LAK on r2SCAN geometries run on a-InGaZnO4 (low density, 5.24 g/cc), O atom (bonded to 1 In and 2 Zn; to 1 In, 1 Ga and 2 Zn without the defect; 2.14 Å from the defect) at an O vacancy (charge 0; the missing O was bonded to 1 In, 1 Ga and 1 Zn; nearest metals Zn at 1.6 Å, Ga at 1.8 Å, In at 2.5 Å, Zn at 2.6 Å and In at 3.1 Å) (remark: such values missed their lab check; a learned potential made the glass) finished: ¹⁷O NMR quadrupolar coupling parameter C_Q = 4.27 MHz
r2SCAN+rVV10 run on HBr-adsorbed α-quartz SiO2(0001) (1.4 molecules/nm², initially bare with Si–O–Si termination), reaction HBr(g) → HBr(surface, split or whole), periodic surface cell, 1.44 nm² in area (remark: not checked against measurements; a rebuilt layer, which a real surface needn't reach) finished: average reaction energy from zero to this coverage = -0.76 eV, average reaction energy from 0.7 per nm² to this coverage = -0.76 eV
HSE06 run on ZrSiO4 (space group I41/amd), F on O's site next to interstitial H, in its lowest form at each charge (remark: the supercell may bias an open shell's anisotropy; not checked against measurements) finished: biaxial strain coefficient of the formation energy ((001) plane, tensile strain positive) in charge state -1, Fermi energy at the valence-band maximum = -83 meV/%, rate of change of the formation energy with uniaxial-stress tensile strain along [100], q = -1, Fermi energy at the valence band edge, lowest value over orientations = -48 meV/%, formation energy change per unit tensile strain under [100] uniaxial stress, highest value over orientations, q = -1, E_F at the valence band maximum = -32 meV/%
r2SCAN ΔSCF on r2SCAN+rVV10 geometries run on β-Si3N4(0001) surface with 6.0 NH2 and 6.0 NH groups per nm², surface N atom (bonded to 2 H and Si, and to Hf of the adsorbate; donating an H bond to N; 0.1 Å above the adsorbate-free surface's top heavy atom; one of 2 alike) beside the adsorbed product of the step N-HfCl(NH2)2* + NH3 → N-Hf(NH2)3* + HCl (earlier: HfCl4 binds at N-H and loses Cl as HCl, then NH3 replaces the grafted group's Cl with NH2, releasing HCl (twice)), adsorbate coverage of 0.67 per nm² (remark: its lab check passed, but had no case like this; the product may have lower forms) finished: binding energy E_b of the nitrogen 1s level with respect to the vacuum level of the surface without adsorbates (calibrated to one measured line) = 402.44 eV, N 1s binding energy shift relative to the substrate peak = 2.02 eV, initial-state component of the N 1s binding energy shift with respect to the substrate line = 1.26 eV, final-state (screening) contribution to the N 1s binding energy shift from the substrate line = 0.76 eV
PBE0-D3(BJ) run on gas-phase reaction HfF4 + NH3 → HfF3(NH2) + HF (remark: not checked against measurements) finished: reaction enthalpy change, ΔH_rxn (298 K) = 101.6 kJ mol⁻¹, reaction entropy ΔS_r (298 K, 1 bar) = 27 J/(mol K)
PBEsol run on SrSn3 (space group R-3m), relaxed using the r2SCAN functional finished: ballistic-limit conductance per cross-sectional area, current crossing the (0001) plane = 0.298 ×10¹⁵ S/m², ballistic-limit conductance per cross-sectional area, current crossing the (10-10) plane = 0.269 ×10¹⁵ S/m², ballistic-limit conductance per cross-sectional area, current crossing the (11-20) plane = 0.273 ×10¹⁵ S/m², ballistic-limit conductance per cross-sectional area, current crossing the (10-11) plane = 0.269 ×10¹⁵ S/m²
ωB97M-V/SMD//B3LYP-D4 run on the second intermediate in the aqueous cleavage of the Si-N bond of Si(NH2)2-NH in the ring Si(NH2)2NH(SiH2NH)3 (a cluster model of silicon nitride) by HF, 3 further explicit waters, etchant at 1 mol/L, associative path; at this point: adduct finished: WBI(Si–N_leaving) = 0.52, intrinsic atomic orbital (IAO) charge on the Si center = 1.76 e, intrinsic atomic orbital (IAO) charge of the departing nitrogen = -0.97 e, bond order (Wiberg) of the new Si–F linkage = 0.44
r2SCAN+rVV10 run on EtSH adsorbed on GaN(0001), with NH2 on three in four of the top Ga atoms and NH3 on the rest, associative (non-dissociative) adsorption at 0.95 nm⁻² (remark: the slab has an unscreened polarization field) finished: surface deformation energy = 0.01 eV, molecular deformation energy on adsorption = 0.00 eV, adsorbate-surface interaction energy E_int at the adsorbed geometry = -0.41 eV, nonlocal vdW term of the adsorption energy = -0.22 eV
scalar-relativistic Hartree-Fock run on an isolated pair of neutral V and Ni atoms, lowest electronic state found, spin-unrestricted (remark: unlike r2SCAN's) finished: number of unpaired electrons (n_α − n_β) at r = 0.25 Å = 3
HSE06 run on ceria (CeO2), Sc_Ce center (remark: this charge state isn't settled) finished: d_NN(Sc–O) at q = +3 = 2.07 Å, Sc dopant offset from the lattice site at q = +3 = 0.44 Å
r2SCAN+rVV10 run on freestanding (011)-oriented Hf0.5Zr0.5O2 thin film 8 cation layers thick, cut from the ferroelectric orthorhombic Pca2_1 phase, [001] polar axis, alternating Hf/Zr cation planes, F⁻ adsorption on the positive face and F-for-O substitution on the negative face, 1 of each per 75 Å² (1×2) cell (remark: not checked against measurements) finished: deviation of the cation interplanar spacing d_7,8 from its bulk value (planes indexed from the surface with positive polarization charge) = -13.3 %
one-shot HSE06 on r2SCAN+rVV10 orbitals and geometries run on a free-standing (111) film of 5 cation layers cut from monoclinic (P21/c) ZrO2, with 4 H2O taken up on each face per 49 Å² cell (remark: not checked against measurements; sensitive to the arrangement of H; the k-mesh can miss a band edge) finished: bulk-referenced electron affinity (average of the two surfaces) = 1.83 eV
HSE06 on r2SCAN geometries run on amorphous In-Ga-Zn-O (In:Ga:Zn = 2:1:3), O atom (bonded to 1 In and 3 Zn; 3.24 Å from the defect) at interstitial H (charge -1; as H on metal; nearest metals In at 1.8 Å, In at 2.5 Å, In at 2.9 Å, In at 3.2 Å and Zn at 3.3 Å) (remark: such values missed their lab check; a learned potential made the glass; usually not the lowest form at this charge) finished: ¹⁷O NMR quadrupolar coupling parameter C_Q = -2.31 MHz
harmonic transition-state theory on RPBE//rev-vdW-DF2 run on surface reaction CH2CHCCH* → CH2CHCC* + H* on the Si-terminated PtSi(011) surface (axes b < a < c) finished: log10 of the rate constant of the forward reaction in s⁻¹ at 200 °C = -8.5, log10 of the rate constant of the forward reaction in s⁻¹ at 300 °C = -4.7, log10 of the rate constant of the forward reaction in s⁻¹ at 400 °C = -2.0, base-10 logarithm of the reactive sticking coefficient at 300 °C = -5.4
r2SCAN+rVV10 run on B at the coincidence interface of Cu(111) with two sheets of graphene, one solute atom per 0.66 nm², matched at 12:13 surface cells, rotated by 16.1°, graphene strained by -1.5% and -1.5% (remark: not checked against measurements; an idealized interface, with no sites tried inside the graphene) finished: solute binding energy at the most stable site relative to an interstitial site in bulk Cu, negative if bound = -0.53 eV
r2SCAN+rVV10//rev-vdW-DF2 run on Ru(EtCp)(dmpd) adsorbed on Ru(0001) precovered with 7.5 NH per nm², 1.59 nm² cell, dmpd: 2,4-dimethylpentadienyl (remark: the same calculation in rev-vdW-DF2 missed its lab check on clean surfaces; it binds differently on the clean surface) finished: adsorption energy relative to that on the clean surface (positive = destabilized) = 0.82 eV
ωB97X-D3(BJ) run on gaseous Co(O2CH)⁺, quartet, cation of: (formato)cobalt finished: Co–O interatomic distance (central atom to ligand) = 1.936 Å, θ_O-Co-O = 68 degrees
r2SCAN+rVV10 run on tetragonal P42/nmc ZrO2 with Ce substituting 9.38% of the cations, 0 GPa, Zr29Ce3O64 quasirandom supercell, single configuration finished: pseudocubic lattice parameter, shortest axis = 5.114 Å, intermediate pseudo-cubic cell parameter = 5.119 Å, pseudocubic long-axis length = 5.220 Å
B2GP-PLYP-D3(BJ)//ωB97X-D3(BJ) run on gaseous RhF(OH)⁻, triplet, anion of: fluoro(hydroxo)rhodium (remark: the singlet is spin-contaminated, so the true gap is probably about twice this) finished: S–T gap E_singlet − E_triplet (without ZPVE) = 0.48 eV
optB88-vdW//rev-vdW-DF2 run on reaction Cu(cyclo[CH2CH2CHCHCH2CHCHCH])(hfac)* → Cu(hfac)* + cyclo[CH2CH2CHCHCH2CHCHCH]* on Cu(111), hfac: hexafluoroacetylacetonate (remark: the same calculation in rev-vdW-DF2 missed its lab check; no saddle, as the path falls straight to the products; the top lies below the separated reactants or products) finished: proposed-path barrier height above the adsorbed initial state = 0.09 eV
r2SCAN run on amorphous In-Ga-Zn-O (In:Ga:Zn = 2:1:2), Zn atom (bonded to 4 O; 3.69 Å from the defect) at interstitial H (charge -1; as a hydroxyl; nearest metals Zn at 2.6 Å, In at 2.7 Å, In at 2.7 Å, Zn at 2.9 Å and In at 2.9 Å) (remark: such values missed their lab check; a learned potential made the glass; it may ionize in a larger cell; metals trap two of the electrons, and in HSE06 such forms are almost never as stable as charge +1) finished: nuclear quadrupole coupling constant C_Q of ⁶⁷Zn = -21.7 MHz, asymmetry parameter η of the electric field gradient tensor = 0.33
HSE06 ΔSCF on r2SCAN+rVV10 geometries run on amorphous Al2O3 with 7.2 OH per nm², F atom (bonded to C, and to Al of the surface) of intact adsorbed CH2F2, coverage 0.90 per nm² (remark: its lab check passed, but had no case like this; one small patch, and a learned potential made the glass; the surface is metastable, as it has a lower form) finished: binding energy E_b of the fluorine 1s level with respect to the vacuum level of the surface without adsorbates (calibrated to one measured line) = 693.54 eV
r2SCAN on HSE06 geometries run on diamond cubic Si (space group Fd-3m), Mg on Si's site, charge -1, spin 1/2, about C3v symmetry, nucleus: Si with 3 Si at 2.32 to 2.34 Å and 1 Mg at 2.51 Å, 4.17 Å from the atom with the most spin, mean of 3 alike finished: Voronoi spin population of the atom = 0.030 electrons
r2SCAN run on Zr at the Σ7 (321)/[-111] symmetric tilt GB in bcc Mo, solute swapped for a Mo atom 0.8 Å from the plane of the boundary, one per 0.93 nm² of boundary area (remark: this method missed its lab check) finished: E_seg relative to a substitutional site in bulk Mo (negative if bound) = -0.20 eV